Calculated properties

Q: What does PET-OMat-S (machine-learned potential) give for cubic Pd2Si (No. 225)?
A: The ΔE_f is -0.64 eV atom⁻¹.
Measurements on Pd2Si (P-62m) find a formation enthalpy of -240.2 kJ/mol.